Calculations on Nb2AlC MAX phase (P63/mmc, no. 194) with RPBE yield an electronic DOS in a window of about ±0.2 eV centered on the Fermi energy of 0.404 states/eV per atom.
Calculations on ordered Sc0.75Al0.25N (Cmmm, no. 65) (biaxially strained by +1.6% in the (001) plane, cell otherwise fixed) with GGA-PBEsol yield a ⟨dNN⟩ of 2.187 Å, a shortest Sc–neighbor distance in the first coordination shell of 2.205 Å and a d_max from Sc to its first coordination shell of 2.269 Å.